DFT results

We ran DFT (r2SCAN) on a Bi-on-Sc substitution (next to 3 Se) in Sc7Co2Se2 (Imm2) (1 out of 21) and found that its cell parameter a is 3.531 Å, its b-axis lattice constant is 13.55 Å, its lattice parameter c is 9.082 Å, its average bond length at the dopant site (3 nearest neighbors) is 3.213 Å and its relative change in mean atomic volume is 1.631 %.

We ran DFT (r2SCAN) on a Pb-on-Al substitution (site 2 of 2) in InGaAlSb3 (Pm) (1 out of 4) and found that its cell parameter a is 7.799 Å, its b-axis lattice constant is 4.508 Å, its lattice parameter c is 10.96 Å, its average bond length at the dopant site (4 nearest neighbors) is 2.944 Å and its relative change in mean atomic volume is 3.241 %.

When Ba5Ga5Si (P-6m2) is calculated with DFT (r2SCAN), the cell parameter a is 5.921 Å and the lattice parameter c is 10.84 Å.

We ran DFT (r2SCAN) on a Ge-on-Si substitution (next to 1 Si and 3 Sn) in ordered Sn0.6Si0.4 (Cm) (1 out of 12) and found that its cell parameter a is 7.453 Å, its b-axis lattice constant is 21.74 Å, its lattice parameter c is 4.312 Å, its average bond length at the dopant site (4 nearest neighbors) is 2.598 Å and its relative change in mean atomic volume is 0.413 %.

We ran DFT (r2SCAN) on a Sn-on-Sc substitution in Mg2ScBiO6 (R3) (1 out of 7) and found that its cell parameter a is 5.306 Å, its lattice parameter c is 14.25 Å, its average bond length at the dopant site (6 nearest neighbors) is 2.089 Å and its relative change in mean atomic volume is 0.498 %.

When a Si-on-In substitution in B2 PdIn (1 out of 16) is calculated with DFT (r2SCAN), the cell parameter a is 3.258 Å, the average bond length at the dopant site (8 nearest neighbors) is 2.597 Å and the relative change in mean atomic volume is -0.846 %.

We ran DFT (r2SCAN) on a Zn-on-Co substitution in La2CoAlO6 (R-3) (1 out of 4) and found that its cell parameter a is 5.478 Å, its lattice parameter c is 13.20 Å, its average bond length at the dopant site (6 nearest neighbors) is 2.062 Å and its relative change in mean atomic volume is 4.771 %.

When RbAgInCl6 (C2) is calculated with DFT-PBEsol, the cell parameter a is 6.943 Å, the b-axis lattice constant is 11.02 Å and the lattice parameter c is 7.213 Å.

We ran DFT (r2SCAN) on CrTiZrN3 (I4mm) and found that its cell parameter a is 3.109 Å and its lattice parameter c is 12.94 Å.

When SrFeB (P4/nmm) is calculated with DFT-PBEsol, the cell parameter a is 3.693 Å and the lattice parameter c is 8.652 Å.

We ran DFT (r2SCAN) on Co2Pd2Ni3 (R3m) and found that its cell parameter a is 2.583 Å and its lattice parameter c is 43.88 Å.

We ran r2SCAN+D3(BJ) on As3Te4 (C2/m) (remark: doubtful: a reported test of magnetic order or of stability may not show what is said of it) and found that its cell parameter a is 7.440 Å, its b-axis lattice constant is 4.002 Å and its lattice parameter c is 13.50 Å.

When a Cd-on-Pd substitution (site 1 of 3) in Mg2Pd8Zn (P4/mmm) (1 out of 32) is calculated with DFT (r2SCAN), the cell parameter a is 3.966 Å, the lattice parameter c is 10.93 Å, the average bond length at the dopant site (12 nearest neighbors) is 2.817 Å and the relative change in mean atomic volume is 0.691 %.

When FeAs4 (C2/m) is calculated with DFT (r2SCAN), the cell parameter a is 10.29 Å, the b-axis lattice constant is 3.754 Å, the lattice parameter c is 4.954 Å, the volumetric mass density is 6.522 g/cc, the average nearest-neighbor distance is 2.346 Å and the cell angle beta (conventional cell) is 108.9 degrees.

We ran DFT (r2SCAN) on a F-on-O substitution in Y3O (R-3c) (1 out of 8) and found that its cell parameter a is 6.220 Å, its lattice parameter c is 16.87 Å, its average bond length at the dopant site (6 nearest neighbors) is 2.555 Å and its relative change in mean atomic volume is 0.889 %.

We ran DFT (r2SCAN) on an As-on-Te substitution in Zn3Se2Te (Cc) (As doping level: 25%) and found that its cell parameter a is 7.074 Å, its b-axis lattice constant is 12.26 Å, its lattice parameter c is 7.059 Å, its average bond length at the dopant site (4 nearest neighbors) is 2.409 Å and its relative change in mean atomic volume is -2.145 %.

When Sn substituting for As in a sheet of MnAsS4 (1 in 6) is calculated with DFT (r2SCAN), the cell parameter a is 3.424 Å, the b-axis lattice constant is 5.981 Å, the thickness d from the bottommost to the topmost atom is 2.787 Å, the average bond length at the dopant site (6 nearest neighbors) is 2.536 Å and the relative variation of the area per atom is 1.270 %.

When Cu3In7 (Im-3m) is calculated with DFT (r2SCAN), the cell parameter a is 9.426 Å.

When a (001) film of TiPSe (about 12 Å thick (on the ordered crystal's own axes)) is calculated with DFT-PBEsol, the cell parameter a is 3.341 Å, the b-axis lattice constant is 4.817 Å, the average nearest-neighbor distance is 2.492 Å and the thickness d from the bottommost to the topmost atom is 10.97 Å.

When GaAl5As3Sb3 (Pm) is calculated with DFT (r2SCAN), the cell parameter a is 7.259 Å, the b-axis lattice constant is 4.187 Å and the lattice parameter c is 10.24 Å.

When a Sr-on-Ba substitution in Ba2Pt8As (Cm) (1 out of 6) is calculated with DFT (r2SCAN), the cell parameter a is 5.583 Å, the b-axis lattice constant is 18.21 Å, the lattice parameter c is 4.263 Å, the average bond length at the dopant site (17 nearest neighbors) is 3.376 Å and the relative change in mean atomic volume is -0.605 %.

We ran hybrid DFT (HSE06) on Cs2AuMnBr6 (I4/mmm) and found that its cell parameter a is 8.072 Å, its lattice parameter c is 11.00 Å, its volumetric mass density is 4.621 g/cc, its average nearest-neighbor distance is 2.749 Å and its min. internuclear distance is 2.435 Å.

When a Ga-on-B substitution in AlB2-type scandium diboride (P6/mmm) (1 out of 16) is calculated with DFT (r2SCAN), the cell parameter a is 3.201 Å, the lattice parameter c is 3.564 Å, the average bond length at the dopant site (3 nearest neighbors) is 2.008 Å and the relative change in mean atomic volume is 4.899 %.

We ran DFT-PBEsol on UNi2As2 (Cmme) and found that its cell parameter a is 5.845 Å, its b-axis lattice constant is 5.847 Å and its lattice parameter c is 9.025 Å.

When a Ti-on-Cr substitution in hexagonal dichromium nitride (1 out of 18) is calculated with DFT (r2SCAN), the cell parameter a is 4.750 Å, the lattice parameter c is 4.413 Å, the average bond length at the dopant site (3 nearest neighbors) is 1.997 Å and the relative change in mean atomic volume is 1.292 %.

We ran DFT (r2SCAN) on a Zr-on-Ti substitution (6-fold site) in Ti10CuSb5 (C2) (1 out of 20) and found that its cell parameter a is 11.74 Å, its b-axis lattice constant is 10.51 Å, its lattice parameter c is 5.246 Å, its average bond length at the dopant site (6 nearest neighbors) is 2.777 Å and its relative change in mean atomic volume is 1.234 %.

When Au substituting for Pd in BaPdAgSn2 (Cmme) (1 in 6) is calculated with DFT-PBEsol, the cell parameter a is 6.702 Å, the b-axis lattice constant is 6.709 Å, the lattice parameter c is 11.01 Å, the average bond length at the dopant site (5 nearest neighbors) is 2.801 Å and the relative change in mean atomic volume is 0.619 %.

We ran DFT (r2SCAN) on Y substituting for W in NiWO4 (P2/c) (1 in 4) (remark: not the ground state) and found that its cell parameter a is 4.554 Å, its b-axis lattice constant is 5.523 Å, its lattice parameter c is 5.067 Å, its average bond length at the dopant site (6 nearest neighbors) is 2.233 Å and its relative change in mean atomic volume is 0.096 %.

We ran DFT (r2SCAN) on a Co-on-Cu substitution (site 2 of 2) in MgCu2Zn10 (P-1) (1 out of 4) (remark: doubtful: the k-mesh, or the interpolation on it, may be too coarse) and found that its cell parameter a is 5.062 Å, its b-axis lattice constant is 6.454 Å and its lattice parameter c is 6.714 Å.

When a Mg-on-Pb substitution in Sc3BPb (R-3m) (1 out of 7) is calculated with DFT (r2SCAN), the cell parameter a is 6.630 Å, the lattice parameter c is 8.126 Å, the average bond length at the dopant site (12 nearest neighbors) is 3.320 Å and the relative change in mean atomic volume is 0.756 %.

When W2Mo (C2/m) is calculated with DFT (r2SCAN), the cell parameter a is 4.468 Å, the b-axis lattice constant is 13.43 Å and the lattice parameter c is 3.164 Å.

When a Ga-on-Be substitution in Be3ZnTe4 (P-43m) (1 out of 12) is calculated with DFT (r2SCAN), the cell parameter a is 5.826 Å, the average bond length at the dopant site (4 nearest neighbors) is 2.759 Å and the relative change in mean atomic volume is 2.661 %.